Calculated properties

| crystal | system | theory | shortest H–Mo distance between the molecule and the surface (H in the molecule, Mo in the surface) [Å] | nearest-neighbor distance from the molecule's Mo to inhibitor O [Å] | Δz of the precursor's Mo from the undisturbed layer's top heavy atom, positive above it [Å] | net Bader charge on the adsorbed molecule [e] |
|---|---|---|---|---|---|---|
| Mo (110), bare | bis(cyclopentadienyl)dihydridomolybdenum adsorbed on a full inhibitor layer of acetic acid (bound by AcOH → C2H3O* + O* + ½ H2; 3.9 per nm²), cell footprint 1.54 nm² | r2SCAN+rVV10 | 1.92 | 2.10 | -0.6 | -0.06 |